a single W adatom on one layer of pseudomorphic Ru on Pt(111) by DFT (PBEsol) (remark: the same calculation in r2SCAN+rVV10 missed its lab check on metal adatoms; the added element's arrangement is assumed; one such structure, met by chance) → adsorption energy relative to the gas-phase atom after incorporation into or restructuring of the surface -9.406 eV